DFT results

Compound; Symmetry; Method; Result
Cs2K2HgBi2; R-3m, rhombohedral; r²SCAN+rVV10; electron effective mass 0.24 m0
RuHCl5; C2/c, monoclinic; r²SCAN+rVV10; volume 21.0 Å3/atom
Ac2MgMnS5; Cmc2_1, orthorhombic; r2SCAN meta-GGA; VB1–VB2 splitting in the spin channel of the VBM 0.00 eV
La3Cu4Ge4; Immm, orthorhombic; r2SCAN meta-GGA; "CIELAB lightness L* 72; colour parameter a* 0.00; b* 1; metric chroma C*ab 1"
Ti3V2Mo3; Immm, orthorhombic; r2SCAN meta-GGA; "reflectance at 450 nm 53 %; reflectance at 550 nm 61 %; reflectance at 633 nm 59 %; reflectance at 650 nm 59 %"
Cs2Pu2HfSe6; C2/m, monoclinic; r²SCAN+rVV10; Js 0.31 T
Sr4Au; I4/m, tetragonal; r2SCAN meta-GGA; "average Bader volume of Sr 39.0 Å3; average Bader volume of Au 60.7 Å3"
TlYZnS3; Cmcm, orthorhombic; r2SCAN meta-GGA; volume 24.8 Å3/atom